Computed values

With r2SCAN with HSE06 band edges, we obtain for a Ba antisite on the Zr site in NZP-type BaO24P6Zr4 (on the 6c site with fractional coordinates (0, 0, 0.15)) (remark: further charges may be stable) an unpaired electron number in the q = -1 state of 1 and an unpaired electron number in the q = -2 state of 0.00.
With r2SCAN+rVV10, we obtain for AgSbS3 (R-3) a calculated bandgap in the monolayer limit of 0.94 eV and a calculated single-layer band gap including spin-orbit interaction of 0.91 eV.
With DFT-r2SCAN, we obtain for the (010) surface of BaPdSn (P21/c) (ending in BaSn over Pd) a directionally averaged tensile surface stress of 0.9 N/m.
Calculations on the (110) surface of Fe3Co (P4/mmm) (ending in FeCo over 2 Fe) with DFT-r2SCAN yield an E_vac − EF of 3.7 eV.
Calculations on the (101) face of tetragonal AgGa2Sr5 (I4/mcm) (Sr-terminated, with Ag beneath) with DFT-r2SCAN yield an E_vac − EF of 2.5 eV.
Calculations on the (010) face of orthorhombic In2MgPdPt2Zr3 (Amm2) (Zr-terminated, with Pt beneath) with DFT-r2SCAN yield a directionally averaged tensile surface stress of 1.5 N/m.
Calculations on Nb at the Zr position in rhombohedral B6Ba6O18SrZr (R-3) with DFT-HSE06 yield a donor level (1+/0) above Ev of 3.15 eV, a donor level (1+/0) below Ec of 2.73 eV, an acceptor level (0/1-) above Ev of 4.08 eV and an acceptor level (0/1-) below Ec of 1.80 eV.
Calculations on Te on Zn's site in Mg3ZnTe4 (P-43m) with r2SCAN+rVV10 with HSE06 band edges yield a double donor level (2+/1+) above Ev of 0.34 eV, a double donor level (2+/1+) below Ec of 2.48 eV, a donor level (1+/0) above Ev of 0.75 eV, a donor level (1+/0) below Ec of 2.07 eV, an acceptor level (0/1-) above Ev of 1.83 eV and an acceptor level (0/1-) below Ec of 1.00 eV.
With DFT-r2SCAN, we obtain for the (110) face of antiperovskite Ca3GeN (terminated by a half-occupied layer of Ca, with CaGeN beneath) a directionally averaged tensile surface stress of 0.4 N/m.
Calculations on P migration by the interstitial mechanism in ZnTe (zinc-blende, charge +1) with RPA+ on HSE06's orbitals (remark: this method missed its lab check) yield a migration energy barrier for 3D percolation of 0.85 eV.
Calculations on Ta on Hf's site next to Y on Zr's site in HfZrO4 (Pc) (an ordered alloy) with DFT-r2SCAN (remark: some electrons of Ta_Hf–Y_Zr(-5) may be the host's own; Ta_Hf–Y_Zr(-5) may not be converged; some electrons of Ta_Hf(-4) may be the host's own) yield a pairing energy (Ta_Hf (q = -4) + Y_Zr (q = -1) -> (Ta_Hf-Y_Zr) (q = -5), energy cost of separating the pair) of -0.34 eV.
With r2SCAN+rVV10, we obtain for the (011) surface of Y3SiTe2 (Immm) (ending in half a plane of Y over Te) a directionally averaged tensile surface stress of 0.6 N/m.
With DFT-HSE06, we obtain for a copper divacancy in cubic dicopper oxide (Cu2O) (Pn-3m) a pairing energy (Fermi energy at the conduction band edge, energy cost of separating the pair) of -0.40 eV.
Calculations on a native O interstitial in rhombohedral magnesium orthotellurate (Mg3TeO6) (R3) with DFT-HSE06 yield a double acceptor level (1-/2-) above Ev of 4.39 eV and a double acceptor level (1-/2-) below Ec of 0.64 eV.
Calculations on Ba2PdZn (R3m) with r2SCAN+rVV10 yield an exfoliation energy per unit area of 37.2 meV Å⁻², an exfoliation energy of 165 meV per atom, a Fermi-level DOS of the isolated layer of 0.93 per eV per atom, a monolayer work function of 2.77 eV and a layer thickness d (between outermost atomic centres) of 4.20 Å.
Calculations on a Se antisite on the Cd site in tetragonal ordered CdSe0.5S0.5 (P-4m2) with DD-RSH-CAM (remark: further charges may be stable) yield a double donor level (2+/1+) above Ev of 0.48 eV, a double donor level (2+/1+) below Ec of 1.78 eV, a donor level (1+/0) above Ev of 0.79 eV and a donor level (1+/0) below Ec of 1.47 eV.